First-principles data

Within optB88-vdW, a neutral V$_\text{Rb}$ center in rubidium iridium fluoride Rb$_2$IrF$_6$ in No. 225 (36 atoms per supercell) (remark: doubtful: the average over energy may be far from the value at the Fermi level itself, and can even change the other way) is found to have a density of states within about 0.4 eV of the Fermi energy of 0.570 states/eV per atom and a degree of spin polarisation around E$_F$ of -66.87 %.